pyrite-type PdN2 (Pa-3), Ta substituting for Pd, 1 in 16 by r2SCAN+D3(BJ)-ATM+SOC (remark: doubtful: it includes the strain energy of another functional's geometry) → substitution energy -0.66 eV